Calculated properties

hexagonal TaWCN in P-6m2, neutral missing N atom (VN), 32-atom supercell, elemental reference states | DFT (LDA) (remark: doubtful: it includes the strain energy of another functional's geometry) | formation enthalpy 5.03 eV
triclinic CuPbAsO4 in P-1, neutral O self-interstitial (O(i)), periodic cell with 28 atoms | PBEsol+DMFT | highest long-lived on-site d-electron moment in the paramagnetic (PM) phase 0.842 μ_B | largest instantaneous d-shell magnetic moment 0.947 μ_B
Zr2PtGe2 in P4/mbm, (100) surface, 6.5 Å film | optB88-vdW | valence band maximum below the vacuum level 3.89 eV
tetragonal MnN in I4/mmm, substitutional O on the N site (ON), 1 out of 16 | DFT-PBEsol | length of lattice vector a 2.905 Å | lattice parameter c 4.052 Å | average distance from the dopant site to its 6 nearest neighbors 2.143 Å | ΔV/V (per-atom volumes) 0.589 %